First-principles data

Compound & Symmetry & Theory & Calculated electronic band gap [eV] \\
\hline
AlGa3SbAs3 & Amm2, orthorhombic & DD-r2SCANH & 1.1 \\